Simulation summary

A fluorine–hydrogen defect pair (F_{O}–H_{i}) in monoclinic HfO2 (space group No. 14) (O site with 3 Hf ligands, mean bond length 2.08 Å, net spin moment 0 μB when the charge is +2 and 1 μB when it is +1) was studied in HISS (remark: one charge is never the lowest (negative U); the pair isn't bound at some charges; such values missed their lab check), where its relaxation energy (charge +2, from the geometry of charge +1) equals 1.14 eV, its Huang Rhys factor (charge +2, from the geometry of charge +1) equals 29, its effective phonon energy (charge +2, along the +2/+1 configuration coordinate) equals 34 meV and its effective phonon energy (charge +1, along the +2/+1 configuration coordinate) equals 31 meV.